DFT results

| crystal | case | method | remark | IP − IP_bare (each from the bulk valence band edge and averaged over both faces) [eV] |
|---|---|---|---|---|
| Pca2_1 ZrO2 (011) slab in vacuum (12 cation layers) | polar axis c, with 3 H2O taken up on each face and 1 × (H⁺ taken off on the positive face and H⁺ added on the negative face) per 38 Å² cell | one-shot HSE06 on r²SCAN+rVV10 orbitals and geometries | not checked against measurements; the bare film is only metastable; some molecules are loosely bound and turn easily; sensitive to the arrangement of H | -0.13 |
| unsupported (110) nanosheet comprising 6 cationic layers of t-Hf0.5Zr0.5O2 (P42/nmc) | indexed on a 3.6 × 3.6 × 5.2 Å cell, Hf and Zr in alternate planes, with 1 HCl taken up on each face per 26 Å² cell | HSE06 on r²SCAN+rVV10 geometries | not checked against measurements; the bare film is only metastable; it may have no barrier to the lower form; sensitive to the arrangement of H; only metastable | -0.41 |
| Pca2_1 HfO2 (111) slab in vacuum (5 cation layers) | polar axis c, with 1 × (O²⁻ added on the positive face and O²⁻ taken off on the negative face) per 45 Å² cell | one-shot HSE06 on r²SCAN+rVV10 orbitals and geometries | not checked against measurements | -1.22 |
| free-standing ZnO(110) film, zinc blende (F-43m), 10 cation layers | indexed on a 4.5 × 4.5 × 4.5 Å cell, 2×2 cell, with 3 HF taken up on each face per 58 Å² cell | one-shot HSE06 on r²SCAN+rVV10 orbitals and geometries | not checked against measurements; sensitive to the arrangement of H | 0.29 |